Calculated properties

[SevenNet-l3i5 (machine-learned potential)] SrMgCdAs2O8 (space group R3) (remark: doubtful: the cell and its end members may not have kept one structure): SrMg2As2O8–SrCd2As2O8 mixing energy (R-3 endmembers as reference) = 16.21 meV/atom